DFT results

PBEsol run on HgZnSn2Sb4 (#82), In_Sn center (site 2 of 2), 1 in 8 finished: substitution energy E_sub = -0.07 eV
OFR2 run on CdZn5Se3Te3 (#8), Li_Zn center (site 3 of 5), 1 in 15 (remark: doubtful: it includes the strain energy of another functional's geometry) finished: substitution energy E_sub = -0.20 eV
SevenNet-l3i5+D3(BJ) (machine-learned potential) run on SrIn2SnO6 (#146), Ba_Sr center, 1 in 4 finished: substitution energy E_sub = 0.70 eV
r²SCAN+SOC run on PtPd6Cu (P4/mmm), Ag substituting for Cu, 1 in 4 (remark: doubtful: it includes the strain energy of another functional's geometry) finished: substitution energy E_sub = 0.22 eV
PBEsol run on L12 Fe3Ga (#221), Au_Fe center, 1 in 24 finished: substitution energy E_sub = 0.60 eV
PBEsol run on AgCu2Cl4 (#111), Cd_Cu center, 1 in 8 finished: substitution energy E_sub = -1.39 eV
PET-OMat-S (machine-learned potential) run on TiIrSi (#62), Sn_Ir center, 1 in 8 finished: substitution energy E_sub = 3.19 eV
AM05 run on SrLuCuSe3 (Cmcm), P substituting for Se (5-fold site), 1 in 18 (remark: doubtful: it includes the strain energy of another functional's geometry) finished: substitution energy E_sub = 2.11 eV
HSE06 run on CaNi3Al2 (#191), Zr_Ca center, 1 in 6 finished: substitution energy E_sub = 0.12 eV
PBEsol run on MgRh2NiC (#123), Ag_Rh center, 1 in 12 finished: substitution energy E_sub = 1.81 eV
r²SCAN+SOC run on ZrVRh6 (#123), Mo_V center, 1 in 4 finished: substitution energy E_sub = 0.50 eV
PET-OMat-S (machine-learned potential) run on rock-salt TaC, Cu_Ta center, 1 in 16 finished: substitution energy E_sub = 3.80 eV
r²SCAN run on In2NP (#156), C_N center (site 1 of 3), 1 in 9 finished: substitution energy E_sub = 2.10 eV
SevenNet-0 (machine-learned potential) run on BeCN2 (#122), B_Be center, 1 in 12 finished: substitution energy E_sub = 0.66 eV
r²SCAN run on MgAlB4 (#191), Ag_Mg center, 1 in 4 finished: substitution energy E_sub = 2.24 eV
PET-OMat-S (machine-learned potential) run on orthorhombic Cu3AsS4, Ir_As center, 1 in 4 finished: substitution energy E_sub = 0.37 eV
PBEsol run on Mg5Pd6Sn (P2/m), Au substituting for Pd (next to 7 Mg, 6 Pd and 1 Sn), 1 in 12 finished: substitution energy E_sub = 0.31 eV
r²SCAN+SOC run on Zr5N2 (#2), Ti_Zr center (site 2 of 3), 1 in 20 (remark: doubtful: it includes the strain energy of another functional's geometry) finished: substitution energy E_sub = 0.15 eV
HSE06 run on Al7P2As5 (#44), Sb_As center (site 3 of 3), 1 in 10 finished: substitution energy E_sub = 0.95 eV
PBEsol run on Ru5Rh2Al7 (#10), Sn_Al center (site 3 of 4), 1 in 14 finished: substitution energy E_sub = 1.15 eV
PET-MAD-S 1.6 (machine-learned potential) run on Ca2Zn4Ga3Al (#21), Ge_Ga center (5-fold site), 1 in 9 finished: substitution energy E_sub = -0.12 eV
vdW-DF2 run on Rb2PoBr6 (#225), Sb_Po center, 1 in 4 (remark: doubtful: it includes the strain energy of another functional's geometry) finished: substitution energy E_sub = 0.10 eV
r²SCAN run on Ni5AuAgIn5 (#8), Cu_Ni center (site 1 of 3), 1 in 15 finished: substitution energy E_sub = 0.21 eV
TPSS run on Cr3Ir (Pm-3n), In substituting for Ir, 1 in 8 (remark: doubtful: it includes the strain energy of another functional's geometry) finished: substitution energy E_sub = 1.88 eV